Simulation summary

Calculations on BaO9Sr2Ti3 (P-3m1) with DFT-PBE yield a formation energy of -3.14 eV atom⁻¹.
Calculations on Cl6CrTi (R3) with rev-vdW-DF2 yield a formation energy of -1.52 eV atom⁻¹.
With DFT-PBE, we obtain for GeMoSi (I4mm) (remark: doubtful: it includes the strain energy of another functional's geometry) a formation energy of -0.28 eV atom⁻¹.
With DFT-PBEsol, we obtain for SrCaC2H4O6Cl2 (Cm) a formation energy of -1.76 eV atom⁻¹.
Calculations on LiNiSSe (P3m1) with DFT-PBEsol yield a formation energy of -0.65 eV atom⁻¹.
Calculations on PdTe2 (Pa-3) with DFT-PBEsol (remark: doubtful: it includes the strain energy of another functional's geometry) yield a formation energy of -0.31 eV atom⁻¹. Experiment gives PdTe2 (P-3m1) a formation enthalpy of -75.75 kJ/mol (298.15 K, solution calorimetry).
With DFT (LDA), we obtain for ilmenite-type NaNbO3 (R-3) (remark: doubtful: it includes the strain energy of another functional's geometry) a formation energy of -2.80 eV atom⁻¹. In the lab, NaNbO3 (Pbcm) shows a formation enthalpy of -1315.9 kJ/mol (298 K).
With DFT (LDA), we obtain for SrBiS2F (P4/nmm) (remark: doubtful: it includes the strain energy of another functional's geometry) a formation energy of -1.95 eV atom⁻¹.